Calculations on TiWBC in Cmcm with r2SCAN yield a volume of 10 A^3/atom.